Calculated properties

Hf₂Si₃ (space group #51)
functional: r2SCAN
magnetic moment per atom: 0.00 μ_B/atom

Cs2Zr27Bi18N18 (space group P-6m2)
functional: r2SCAN
magnetic moment per atom: 0.00 μ_B/atom

Ta₈Nb₈InSe₆S (space group #99)
functional: r2SCAN+rVV10
magnetic moment per atom: 0.00 μ_B/atom

Mn₃(AsO₄)₂ (space group #14)
functional: r2SCAN+U
magnetic moment per atom: 0.00 μ_B/atom

LaTi₃VN₅ (space group #59)
functional: PBEsol
magnetic moment per atom: 0.00 μ_B/atom

HgIn₃Ge₃TaO₁₄ (space group #166)
functional: HSEsol
magnetic moment per atom: 0.00 μ_B/atom

Ti₂CBi (space group #12)
functional: r2SCAN+rVV10
remark: the magnetic order is undecided
magnetic moment per atom: 0.02 μ_B/atom

Sr₃Bi₄Sb₂O₁₈ (space group #150)
functional: r2SCAN+rVV10
magnetic moment per atom: 0.00 μ_B/atom

CoTe₂ (space group #60)
functional: r2SCAN
magnetic moment per atom: 0.33 μ_B/atom

LiMg₁₄Ni₄MoO₂₀ (space group #11)
functional: r2SCAN+U
magnetic moment per atom: 0.00 μ_B/atom

Ni₂Hf₇O₁₂ (space group #119)
functional: r2SCAN
magnetic moment per atom: 0.00 μ_B/atom

W2O5 (space group C2/c)
functional: r2SCAN
magnetic moment per atom: 0.00 μ_B/atom